First-principles data

(010)-oriented monoclinic Tl2Se3 surface [C2/c], d_slab = 9.4 Å
functional: WC
remark: doubtful: it includes the strain energy of another functional's geometry
surface energy: 0.26 J/m2

(110)-oriented tetragonal V5Mo4 surface [I4/mmm], d_slab = 6.4 Å
functional: PBEsol
surface energy: 3.06 J/m2

(11-20)-oriented hexagonal Nb4GeC2Sb surface [P-6m2], d_slab = 8.2 Å
functional: BEEF-vdW
remark: doubtful: it includes the strain energy of another functional's geometry
surface energy: 2.10 J/m2

(100)-oriented monoclinic Ca5Ag surface [C2/m], d_slab = 12.1 Å
functional: PBEsol
surface energy: 0.53 J/m2

Pt4Ni [I4/m], (110) surface, 8.6 Å film
functional: PBEsol
surface energy: 2.49 J/m2

(11-20)-oriented trigonal SrZnBiH surface [P3m1], d_slab = 13.5 Å
functional: HSE06
surface energy: 0.51 J/m2

(101)-oriented tetragonal Rh4PtGa5 surface [P4/mmm], d_slab = 8.6 Å
functional: r2SCAN
surface energy: 1.90 J/m2

Mg2Pd4AuBi [R-3m], (11-20) surface, 9.1 Å film
functional: r2SCAN+SOC
remark: doubtful: it includes the strain energy of another functional's geometry
surface energy: 0.90 J/m2

(0001)-oriented hexagonal Ba3IrC3N3 surface [P63/m], d_slab = 5.7 Å
functional: PBEsol
surface energy: 0.53 J/m2

TaPt [P4/mmm], (110) surface, 5.9 Å film
functional: HSE06
remark: doubtful: it includes the strain energy of another functional's geometry
surface energy: 2.77 J/m2

(010)-oriented orthorhombic Mg2NiGa3 surface [Cmcm], d_slab = 4.2 Å
functional: PBEsol
surface energy: 1.23 J/m2

(11-20)-oriented trigonal Sr3Bi2 surface [P-3m1], d_slab = 8.4 Å
functional: HSE06
surface energy: 0.51 J/m2

(100)-oriented orthorhombic TiCu2 surface [Cmcm], d_slab = 15.7 Å
functional: MS-PBEl
remark: doubtful: it includes the strain energy of another functional's geometry
surface energy: 2.19 J/m2

MoCu [P4/mmm], (110) surface, 5.4 Å film
functional: PBEsol
surface energy: 2.89 J/m2

(010)-oriented monoclinic NaMn3O6 surface [C2/m], d_slab = 8.4 Å
functional: MACE-MPA-0 (machine-learned potential)
surface energy: 1.11 J/m2

(110)-oriented ε-Ti2N surface [P42/mnm], d_slab = 13.9 Å
functional: BEEF-vdW
remark: doubtful: it includes the strain energy of another functional's geometry
surface energy: 2.49 J/m2